Calculated properties

At the DFT (PBEsol) level, MgScIrCu [F4̄3m, no. 216] (remark: without LO-TO splitting) shows a highest optical phonon frequency at Γ of 303 1/cm.